Computed values

RbLiHgF6 (P312), (11-20) face, 5.4 Å thick film by r²SCAN -> electron affinity 7.30 eV
Zn7S3Te4 (Imm2) by r²SCAN -> electron effective mass 0.15 electron masses
Be2SiGePSbAs2 (P1) by r²SCAN -> formation energy -0.17 eV per atom
Ba3SiCl2 (Immm), (100) surface, 11.7 Å film by r²SCAN+SOC (remark: doubtful: it includes the strain energy of another functional's geometry) -> surface energy 0.58 J/m²
Sc2TiZnN (P4/mmm), neutral Ti-on-Zn antisite, 30-atom cell by r²SCAN -> mean outward shift of the defect site's first shell of neighbours -0.025 Å, largest shift of a host atom 0.194 Å
Ba2LaTaO6 (R-3) by HSE06 -> theoretical widest gap near the Fermi level 5.177 eV, theoretical gap between filled and empty levels 5.177 eV
HfZrPtTe6 (P3m1), neutral v(Zr) defect, 36-site supercell, all Δμ = 0 relative to the elemental phases by r²SCAN+D3(BJ) -> formation energy 4.90 eV
HfPdCu (I4mm), (110) face, 9.5 Å thick film by r²SCAN+SOC -> work function 4.35 eV
TaNbMoP3 (P3m1), Te(P) defect (next to 3 Nb and 3 Ta), 1 out of 12 by HSE06 -> density of states within about 0.4 eV of the Fermi level 0.311 states/eV per atom
Ta2Mo2SSe6I (Cm), middle one of the dopant pairs by r²SCAN+D3(BJ) -> lattice constant a 11.73 Å, lattice constant b 6.774 Å, lattice constant c 14.30 Å, shortest distance between the two I atoms 4.746 Å
Nb6Mo5Rh (Immm) by r²SCAN -> density of states within about 0.4 eV of the Fermi level 0.560 states/eV per atom
Au2Sb (P6_3/mmc), (0001) face, 8.6 Å thick film by TM -> surface energy 1.34 J/m²